- tetragonal TiLaNaO4 [I4mm]: r2SCAN+rVV10 (remark: doubtful: it includes the strain energy of another functional's geometry) ΔHf -3.3 eV atom⁻¹
- trigonal GaGe2InTe5 [P3m1]: optB86b-vdW (remark: doubtful: it includes the strain energy of another functional's geometry) ΔHf -0.2 eV atom⁻¹
- hexagonal Co6LiP4 [P-6m2]: DFT (LDA) ΔHf -0.8 eV atom⁻¹
- tetragonal AlGaMnCr3 [P4mm]: DFT-r2SCAN ΔHf 0.1 eV atom⁻¹
- rhombohedral Al3VO6 [R3]: DFT-PBE (remark: doubtful: it includes the strain energy of another functional's geometry) ΔHf -2.8 eV atom⁻¹
- rhombohedral SnPbCSe [R3m]: MACE-MPA-0 (machine-learned potential) (remark: doubtful: it includes the strain energy of another functional's geometry) ΔHf 0.6 eV atom⁻¹
- CdZn3O4 [P3m1]: DFT-PBEsol ΔHf -1.3 eV atom⁻¹
- orthorhombic GeF2 [P2_12_12_1]: SevenNet-l3i5 (machine-learned potential) (remark: doubtful: it includes the strain energy of another functional's geometry) ΔHf -2.1 eV atom⁻¹ [experimental value: formation enthalpy -157.35 kcal/mol (298 K)]
- hexagonal NbTaS2Te2 [P-6m2]: r2SCAN+rVV10 (remark: doubtful: it includes the strain energy of another functional's geometry) ΔHf -0.7 eV atom⁻¹
- orthorhombic ZrHf2SiO8 [Amm2]: DFT (LDA) (remark: doubtful: it includes the strain energy of another functional's geometry) ΔHf -3.4 eV atom⁻¹
- SrAl2PbO6 [R32]: DFT-PBE ΔHf -2.3 eV atom⁻¹
- HfZrO4 [P-4m2]: DFT-PBE ΔHf -3.5 eV atom⁻¹